The reaction O-AlCl2* + H → O-AlCl* + HCl (ligand's removal by a hydrogen atom; following O-H* + AlCl3 → O-AlCl2* + HCl; the grafted Al is bonded to one O and one OH of the surface) on hydroxylated (101) surface of α-cristobalite SiO2, 4.9 OH nm⁻², all single silanols (in-plane supercell area 1.63 nm²) was studied in transition-state theory on rev-vdW-DF2//r2SCAN+rVV10 (remark: not checked against measurements), where its log10 of the rate of crossing the barrier in s⁻¹ (from the gas at 1 Torr, per free site, 100 °C) equals -4.0, its log10 of the rate of crossing the barrier in s⁻¹ (from the gas at 1 Torr, per free site, 200 °C) equals -2.0, its log10 of the rate of crossing the barrier in s⁻¹ (from the gas at 1 Torr, per free site, 300 °C) equals -0.7 and its log10 of the rate of crossing the barrier in s⁻¹ (from the gas at 1 Torr, per free site, 400 °C) equals 0.2.